Calculated properties

When tetragonal Li₂Ba₃V₄O₁₃ (space group I4/mmm) is calculated with r²SCAN, the largest spin moment on one atom is 0.800 μB.
When a two-dimensional (2D) nanosheet of CrOBr is calculated with WC, the largest spin moment on one atom is 2.707 μB.